CaZr2Zn9 intermetallic (R-3m) by DFT-r2SCAN -> Bader volume averaged over Ca sites 13.7 Å3, Bader volume averaged over Zr sites 17.1 Å3, Bader volume averaged over Zn sites 16.9 Å3
NbIr4Al5 intermetallic (P4/mmm) by DFT-r2SCAN -> Bader volume averaged over Nb sites 18.7 Å3, Bader volume averaged over Ir sites 23.3 Å3, Bader volume averaged over Al sites 5.7 Å3